Compound & System & Theory & Remark & Result \\
\hline
adlayer of tmeda on Al-terminated Ni2Al3(10-11) & 1.93 nm² cell, tmeda: tetramethylethylenediamine & r2SCAN+rVV10//rev-vdW-DF2 & not checked against measurements & adsorption energy per adsorbate averaged over the adlayer, 0.5 per square nanometre, negative if bound -1.83 eV; adsorption energy per adsorbate averaged over the adlayer, 1.0 per square nanometre, negative if bound -1.71 eV; adsorption energy per adsorbate averaged over the adlayer, 1.6 per square nanometre, negative if bound -1.53 eV; adsorption energy per adsorbate averaged over the adlayer, 2.1 per square nanometre, negative if bound -1.34 eV \\
surface-bound C2H4 on the (100) facet of iridium & periodic surface cell of 1.19 square nanometres & r2SCAN+rVV10//rev-vdW-DF2 & a forced packing, past saturation & adsorption energy per adsorbate averaged over the adlayer, 7.6 per square nanometre, negative if bound -1.08 eV \\
an adlayer of CO on Al/Ru-terminated RuAl(110) & 1.01 nm² cell & optB88-vdW//rev-vdW-DF2 & not checked against measurements & adsorption energy per adsorbate averaged over the adlayer, 11.8 per square nanometre, negative if bound -1.71 eV; adsorption energy per adsorbate averaged over the adlayer, 12.8 per square nanometre, negative if bound -1.56 eV \\
adsorbed CO layer on ZrAl3(110) (D0₂₃ structure, Al-terminated) & periodic surface cell of 1.47 square nanometres & optB88-vdW//rev-vdW-DF2 & not checked against measurements & adsorption energy per adsorbate averaged over the adlayer, 0.7 per square nanometre, negative if bound -1.03 eV; adsorption energy per adsorbate averaged over the adlayer, 2.0 per square nanometre, negative if bound -1.00 eV; adsorption energy per adsorbate averaged over the adlayer, 4.1 per square nanometre, negative if bound -0.88 eV; adsorption energy per adsorbate averaged over the adlayer, 6.1 per square nanometre, negative if bound -0.84 eV; adsorption energy per adsorbate averaged over the adlayer, 8.2 per square nanometre, negative if bound -0.83 eV; adsorption energy per adsorbate averaged over the adlayer, 10.2 per square nanometre, negative if bound -0.82 eV \\